r²SCAN+rVV10 predicts that the band of the antisymmetric N-H stretch of NH2 bonded to Si (one mode per cell) at the reacting site after the step NH3(g) → NH2* + H* (at two bonded surface atoms (bare Si and bare Si)) on otherwise H-covered Si(110) (1.3 nm² cell) (remark: not checked against measurements; this method's intensities are noisy on Si and Ge, and weak ones by twofold or more; the product may have lower forms) has an IR intensity per cell with the field normal to the surface of 0.0 km/mol.

PBEsol gives the band of the Mo-N stretch of NH bonded to Al and Mo (mixed with the Al-N stretch of NH bonded to Al and Mo; bend of NH bonded to Al and Mo; one mode per cell) at the reacting site after the step N-H* + MoO2Cl2 → N-MoO2Cl* + HCl on AlN(10-10) passivated with one NH2 group on every outermost Al and one H atom on every outermost N (0.9 nm² cell) (remark: not checked against measurements; the product may have lower forms; rough, from few k-points) an IR band intensity per simulation cell (sum over both field directions parallel to the surface) of 190 km/mol.

r²SCAN+rVV10 predicts that the band of the rock of CH2 bonded to C and S (mixed with the rock of CH3 bonded to C; one mode per cell) at the reacting site after the step EtSH → SEt* + H* (EtSH dissociates at a bond to H) on Co(0001) with no preadsorbed species (0.8 nm² cell) (remark: not checked against measurements; the product may have lower forms) has an IR intensity per cell with the field normal to the surface of 0.0 km/mol.

r²SCAN+rVV10 gives the band of the scissor of CH2 bonded to C and Si (one mode per cell) at the reacting site after the step O-H* + Si(nPr)(OMe)3 → O-Si(nPr)(OMe)2* + MeOH on amorphous SiO2 with a surface OH density of 4.1 nm⁻² (1.5 nm² cell) (remark: not checked against measurements; one small patch, and a learned potential made the glass; the product may have lower forms) an IR intensity per cell with the field normal to the surface of 2.5 km/mol.

rev-vdW-DF2 predicts that the band of the wag of SiH2 bonded to Ge and Si (mixed with the twist of SiH2 bonded to Ge and Si; one mode per cell) at the reacting site after the step Si2H6(g) → Si2H5* + H* (at neighbouring atoms of two dimers in one row (bare Ge and bare Ge)) on germanium (001) (clean, 2x1 reconstruction) (2.6 nm² cell) (remark: not checked against measurements; the product may have lower forms) has an IR intensity per cell with the field normal to the surface of 15 km/mol.

r²SCAN+rVV10 gives the band of the rock of CH3 bonded to Si (mixed with the antisymmetric Si-C stretch of CH3 bonded to Si; the 3rd highest in wavenumber of 3 such; 3 modes per cell) at the reacting site after the step O-H* + SiMe3Cl → O-SiMe3* + HCl on hydroxylated (-111) face of monoclinic-phase HfO2 with singly coordinated OH at 2.3 nm⁻² and bridging OH at 2.3 nm⁻² (1.3 nm² cell) (remark: not checked against measurements; the product may have lower forms) an IR intensity per cell with the field normal to the surface of 0.4 km/mol.

PBEsol gives the band of the antisymmetric Mo-Cl stretch of Cl bonded to Mo (mixed with the skeletal bend at Mo bonded to three Cl and two N; skeletal bend at Si bonded to four N; one mode per cell) at the reacting site after the step N-MoCl4* + NH3 → N-MoCl3(NH2)* + HCl (earlier: MoCl5 binds at N-H and loses Cl as HCl; one surface proton had also moved) on β-Si3N4(0001) with surface densities of 6.0 nm⁻² for NH2 and 6.0 nm⁻² for NH (1.5 nm² cell) (remark: not checked against measurements; the product may have lower forms; less sure, as it couples to atoms that were held) an IR intensity per cell with the field normal to the surface of 0.4 km/mol.

PBEsol gives the band of the bend of OH bonded to two Al and Hf (the 2nd highest in wavenumber of 3 such; one mode per cell) at the reacting site after the step O-H* + Hf(MeCp)2Me(OMe) → O-Hf(MeCp)2(OMe)* + CH4 on hydroxylated α-Al2O3(0001) with a bridging OH density of 15.3 nm⁻² (1.4 nm² cell) (remark: not checked against measurements; the product may have lower forms; rough, from few k-points) an IR band intensity per simulation cell (sum over both field directions parallel to the surface) of 41 km/mol.